Computed values

| Crystal | Space group | Functional | Remark | Calculated VBM–CBM gap [eV] |
|---|---|---|---|---|
| C₅H₂F₄N₂ | P2₁/c, No. 14 | r²SCAN+rVV10 | - | 4.08 |
| W₂ZnBa₃O₉ | C2, No. 5 | HSE06 hybrid DFT | - | 0.88 |
| ThCaCl₆ | R3̄, No. 148 | r²SCAN+rVV10 | - | 5.15 |
| PbSiH₂F₈ | C2/m, No. 12 | HSE06 hybrid DFT | - | 6.39 |
| C₃₈H₁₈O₁₂S₂ | P1̄, No. 2 | r²SCAN+rVV10 | - | 1.83 |
| CoVO4 | C2/m | r²SCAN+U | - | 2.13 |
| Co₂Yb₃H₁₂ | P3̄m1, No. 164 | r2SCAN meta-GGA | - | 0.00 |
| TiNi₂Te₃ | P2₁/m, No. 11 | HSE06 hybrid DFT | - | 0.00 |
| CuLi₃Na₂O₄ | C2/m, No. 12 | r2SCAN meta-GGA | - | 1.35 |
| Mg3Fe3(PO4)4 | P1 | HSE06 hybrid DFT | - | 3.93 |
| C11H10Br2O3 | P21 | HSE06 hybrid DFT | - | 3.25 |
| PuRb₂CsBr₅ | Immm, No. 71 | HSE06 hybrid DFT | - | 0.81 |
| HgGe(PO4)2 | C2/m | HSE06 hybrid DFT | - | 4.45 |
| PrSiP₃ | Pna2₁, No. 33 | HSE06 hybrid DFT | 4f levels left out | 0.86 |
| L11 CuPt | R3̄m, No. 166 | r2SCAN meta-GGA | - | 0.00 |
| PbAgLa | P6₃mc, No. 186 | r2SCAN meta-GGA | - | 0.00 |
| Zn₂GeTe₄ | I4̄2m, No. 121 | GW (G0W0 from r²SCAN) | - | 1.36 |
| AgYOS | R3̄m, No. 166 | HSE06 hybrid DFT | - | 2.08 |
| CCl4 | P21/c | HSE06 hybrid DFT | - | 5.88 |
| Fr2AgAs | Cmcm | HSE06 hybrid DFT | - | 1.26 |
| Hg₂P₂Se₆ | C2/c, No. 15 | HSE06 hybrid DFT | - | 1.90 |
| Sn₄BiS₇ | Cm, No. 8 | r²SCAN+rVV10 | - | 0.00 |
| double perovskite ReBa₂LiO₆ | - | GW (G0W0 from r²SCAN) | - | 3.67 |
| WN2 | P6422 | HSE06 hybrid DFT | - | 1.61 |